DFT results

1. Ba1 Ca1 Sn4 (space group F-43m): r2SCAN meta-GGA V/N 30.6 Å^3/atom
2. Au1 Pd2 Si4 (space group R-3m): r2SCAN meta-GGA V/N 16.4 Å^3/atom